crystal; system; method; remark; result
bare (-111) surface of monoclinic HfO₂; C atom (bonded to 4 F) of intact adsorbed CF4, coverage 0.76 per nm²; r2SCAN on r2SCAN+rVV10 geometries; -; initial-state Bader charge of C (no core hole) 2.62 e
the aqueous cleavage of the Ga-P bond of Ga(OH)2(H2O)-PH2 (a cluster model of GaP) by OH⁻; 4 further explicit waters, etchant at 1 mol/L, hydrolysis; PBE0-D3(BJ)/SMD//B3LYP-D4; "this method missed its lab check; the vibrations don't confirm a saddle; includes the metal's uptake of water; the metal may hold too few waters"; Gibbs free energy change from the isolated reactants to the first transition state, where the gallium–oxygen bond forms and the gallium–phosphorus bond breaks, at 25 °C 34.8 kJ mol⁻¹
gas-phase reaction Sr(acac)2 → Sr(acac) + acac; acac: acetylacetonato; r2SCAN-D4//PBE0-D3(BJ); not checked against measurements; bond dissociation energy at 298 K (as an enthalpy) 479.6 kJ mol⁻¹
Si-N bond-breaking reaction in wet etching of silicon nitride by aqueous F⁻ (cluster model Si(NH₂)₂F-NHSiH₃); 1 further explicit water, etchant at 1 mol/L, associative path; LC-ωPBE-D3(BJ)/SMD//B3LYP-D4; "this method missed its lab check; with so few waters the separated reactants lie too high, so the etchant seems too reactive; ωB97M-V's Si-N barriers are far below those from measured etch rates"; "activation free energy at 25 °C (largest rise from the reactants or any earlier minimum) 91.9 kJ mol⁻¹; log10 of the Eyring rate constant per bond (s⁻¹) at 25 °C and 1 M etchant -3.3"
amorphous SiO2 with 4.1 OH per nm²; "reaction [C2H3O2]* + AlMe2(OiPr) → Me* + [C2H3O2]AlMe(OiPr) (AlMe2(OiPr) = isopropoxodimethylaluminium) at a full inhibitor layer of acetic acid (bound by AcOH + OH* → C2H3O2* + H2O; 3.4 per nm²), 1.45 nm² cell"; optB88-vdW//r2SCAN+rVV10; "not checked against measurements; an unconfirmed saddle; one patch of a glass that a learned potential made; the slab has a lower form"; "saddle-point energy relative to the isolated reactants 0.10 eV; activation barrier relative to the adsorbed state 1.64 eV"
C₂H₂* → CHC* + H* on Mo(110) already carrying 10.7 × 10¹⁴ O adatoms/cm²; 1.12 nm² cell; harmonic transition-state theory on optB88-vdW//rev-vdW-DF2; "the same calculation in rev-vdW-DF2 missed its lab check on clean surfaces' barriers; the layer rearranges into a lower form than its reference; the layer has a lower arrangement that the search missed; the layer rearranges into a higher form than its reference, and a lower one may exist"; log10 of the reverse reaction rate per site in s⁻¹ at unit coverages and 300 °C 4.9
hydrogenated amorphous silicon carbon nitride (SiCN:H) with 21 at.% H (model composition Si₄₆N₃₂C₂₆H₂₈); one H2O molecule, at one cell's lowest site, centred 2.05 Å from the nearest atom of the undisturbed glass, closest contact H to H 2.00 Å, at rest; r2SCAN+rVV10; "the glass is a bond-switching model; for the intact gas, which may also react with the glass"; "net charge of the molecule from Bader analysis -0.02 e; longest molecular bond length 0.978 angstrom; Δr_max of the host atoms 0.50 angstrom; strain energy of the glass network 0.15 eV"
alpha-gallia; boron in an interstitial position; r2SCAN meta-GGA; -; "nearest-neighbor B-O distance (charge state +3) 1.39 angstrom; nearest-neighbor B-O distance (charge state +1) 1.51 angstrom"
β-trisilicon tetranitride; carbon–phosphorus complex (C_N–P_Si), charge -1, spin 1/2, on the N site with 3 Si at a mean 1.74 Å, about Cs symmetry, nucleus: Si with 4 N at 1.74 to 1.77 Å, 3.02 Å from the atom with the most spin; r2SCAN on HSE06 geometries; "this charge is never the stable one; the isotropic part lacks core polarization"; "Fermi-contact hyperfine coupling a for silicon-29 -33.4 MHz; anisotropic part b of the silicon-29 hyperfine interaction (where A∥ = a + 2b) -1.33 MHz"
polar orthorhombic (Pca21) ZrO2 with La on 6.25% of the cation sites and compensating vacancies on 1.56% of the O sites; (111) film at -2% biaxial strain, one quasi-random Zr30La2O63 cell, single domain, axis 1 the long one and 3 along the polarization as counted from fluorite; r2SCAN+rVV10; not checked against measurements; d33,f along the film normal -8.20 pm/V
gas-phase reaction ZrMe4 + NH3 → ZrMe3(NH2) + CH4; -; r2SCAN-D4//PBE0-D3(BJ); "not checked against measurements; the barrier from the reactants' complex may be much higher"; single-step enthalpy of the transition state relative to separated reactants at 298 K 19.6 kJ mol⁻¹
AlI2 adsorbed on Al/Ni-terminated NiAl(110); -; rev-vdW-DF2; "this method missed its lab check; some starts fell apart, so it may be short-lived"; formation energy referenced to solid Al and gas-phase HI and H₂ -3.43 eV
amorphous InGaZnO4; "Zn atom (bonded to 4 O; 3.76 Å from the defect) at an O vacancy (charge 0; the missing O was bonded to 2 Ga and 1 Zn; nearest metals Ga at 1.3 Å, Zn at 1.9 Å, Ga at 2.5 Å, Ga at 3.1 Å and Zn at 3.4 Å)"; HSE06 on r2SCAN geometries; "such values missed their lab check; a learned potential made the glass; the sign means little, as η is near 1"; ⁶⁷Zn NQCC (C_Q) 24.1 MHz
gas-phase dissociation Ni(CO)3(SMe2)⁺ → Ni(CO)2(SMe2)⁺ + CO; -; ωB97M-V//ωB97X-D3(BJ); "not checked against measurements; far from the other functionals; the double hybrid and the other functionals disagree"; 0 K dissociation energy 0.69 eV
AlN:O in the held-flat layered hexagonal structure, O on 12.5% of anion sites, compensating cation vacancies on 4.17% of cation sites; stress-free, Al46N42O6 cell; GGA-PBEsol; not checked against measurements; "lattice parameter a 3.301 angstrom; lattice parameter c 4.122 angstrom"
the reaction SiH2Cl* → SiH2* + Cl* on Si-terminated hexagonal MoSi2(10-11); -; harmonic transition-state theory on rev-vdW-DF2; "this method missed its lab check on barriers; a pose with a barely broken bond is lower; the path may rise further; only an estimate, as no saddle converged"; "log10 of the forward rate constant in s⁻¹ at 200 °C 11.8; log10 of the forward rate constant in s⁻¹ at 300 °C 11.8; log10 of the forward rate constant in s⁻¹ at 400 °C 11.8"
an extra O atom in amorphous Ru70Ta30; mean over cells; r2SCAN meta-GGA; "not checked against measurements; a learned potential made the glass"; zero-point correction to the activation energy of permeation (from triplet O2 gas) 0.01 eV
an O vacancy holding one H in amorphous In-Ga oxide (In:Ga = 1:5); charge -1, with H bonded to Ga at 1.61 Å, Ga at 2.03 Å, and 2.56 Å from the nearest O; r2SCAN meta-GGA; "a learned potential made the glass; this method's wavenumbers just missed their lab check"; "maximum harmonic vibrational wavenumber of H 1754 cm^-1; Bader charge on H -0.47 e"
decomposition of adsorbed Rh(CH₃)F₅ to adsorbed RhF₅ and adsorbed CH₃ on the Rh(111) surface; -; harmonic transition-state theory on optB88-vdW//rev-vdW-DF2; "the same calculation in rev-vdW-DF2 missed its lab check on barriers; a much lower path may exist"; "log10 of the forward rate constant in s⁻¹ at 200 °C -1.8; log10 of the forward rate constant in s⁻¹ at 300 °C 0.6; log10 of the forward rate constant in s⁻¹ at 400 °C 2.2; log10 of the reverse reaction rate per site in s⁻¹ at unit coverages and 300 °C -2.6"
gas-phase dissociative electron attachment e⁻ + Mo(CO)3(PMe3) → Mo(CO)2(PMe3)⁻ + CO; -; PBE0-D3(BJ)//ωB97X-D3(BJ); not checked against measurements; thermochemical threshold at 0 K 1.21 eV
gaseous PtBr2; name: platinum dibromide; B2GP-PLYP-D3(BJ)//ωB97X-D3(BJ); "not checked against measurements; a ground state's spin is unsure"; first adiabatic ionization energy 9.88 eV
4H-carborundum; iron in an interstitial position, 4H polytype, charge +1, spin 3/2, about C3v symmetry, nucleus: Si with 4 C at 1.86 to 1.94 Å and 1 Fe at 2.48 Å, 2.48 Å from the atom with the most spin, mean of 3 alike; HSE06 hybrid DFT; -; "local spin population from Voronoi analysis 0.003 electrons; spin-up minus spin-down s occupation in the atom's PAW sphere 0.001 electrons; site-projected net spin of p character (PAW sphere) 0.004 electrons; d-orbital spin population in the atom's PAW sphere -0.001 electrons"
gas-phase dissociative ionization e⁻ + ZrCpMe2 → ZrCpMe⁺ + CH3 + 2 e⁻; -; ωB97M-V//ωB97X-D3(BJ); not checked against measurements; thermochemical threshold at 0 K 8.77 eV
clean Cu(111); one impact of a neutral 25 eV O atom, incident along the normal, aimed at a point 0.1 Å from the highest Cu atom, on a line that passes 0.10 Å from Cu at the top and 1.36 Å from Cu 2.1 Å below the top, slab at 0 K, depths below the host's highest atom, negative above it; r2SCAN molecular dynamics; one trajectory, not a mean; "projectile depth at 0.5 fs -2.91 angstrom; projectile depth at 4.1 fs -2.28 angstrom; projectile depth at 7.6 fs -1.65 angstrom; projectile depth at 12.2 fs -1.01 angstrom; projectile depth at 13.5 fs -1.04 angstrom; projectile depth at 19.1 fs -1.63 angstrom"